First-principles data

Calculations on a free-standing (011) slab of monoclinic (P21/c) Hf0.5Zr0.5O2 with 8 cation layers (Hf planes alternating with Zr planes, HF coverage: 3 per 38 Å² cell on each face) with r2SCAN+rVV10 (remark: not checked against measurements; sensitive to the arrangement of H) yield a percentage change from bulk in the separation of cation layers 1 and 2 (labelled from the surface whose vacuum level is higher) of 4.4 %, a percentage change from bulk in the separation of cation layers 2 and 3 (labelled from the surface whose vacuum level is higher) of -1.5 %, a percentage change from bulk in the separation of cation layers 3 and 4 (labelled from the surface whose vacuum level is higher) of 2.9 %, a percentage change from bulk in the separation of cation layers 4 and 5 (labelled from the surface whose vacuum level is higher) of -0.8 %, a percentage change from bulk in the separation of cation layers 5 and 6 (labelled from the surface whose vacuum level is higher) of 2.9 % and a percentage change from bulk in the separation of cation layers 6 and 7 (labelled from the surface whose vacuum level is higher) of -1.7 %.